Calculated properties

According to r2SCANh, tin carbide (P4_2/mnm, #136) (ε_[001] = -0.5%, uniaxial) has a calculated minimum direct band gap of 1.841 eV.
At the HISS+SOC level, YTi2InC (P4/mmm, #123) shows a mean atomic volume of 17.5 Å^3/atom.
According to DFT (r2SCAN), Cu3Co4Ge2 (P-3m1, #164) (remark: doubtful) has a VRH shear modulus G of 66.25 GPa, a Young's modulus E in the Hill approximation of 176.4 GPa, a single-crystal elastic constant C11 of 310.9 GPa, a single-crystal elastic constant C12 of 134.7 GPa, a single-crystal elastic constant C13 of 92.71 GPa and a single-crystal elastic constant C33 of 308.3 GPa.
According to DFT-PBEsol, Pb2CaAsBr2Cl (P4/mmm, #123) has a heat of formation of -1.06 eV atom⁻¹.
According to hybrid DFT (HSE06), ordered Cs0.2K0.2Na0.6H (Cm, #8) has a calculated band gap Eg of 3.54 eV.
According to DFT-PBEsol, Hf2RuRh (Fm-3m, #225) (remark: without LO-TO splitting) has an ω_max(Γ) of 169 1/cm.
According to PET-OMat-S (machine-learned potential), beta-silver cadmium iodide (I-42m, #121) (under biaxial strain of +1.2% in the (100) plane) has a lowest q = 0 optical phonon frequency ν_opt (minus sign if imaginary) of 28.89 1/cm.
At the HSEsol level, Au2Cu (P4/nmm, #129) shows a calculated band gap Eg of 0.00 eV.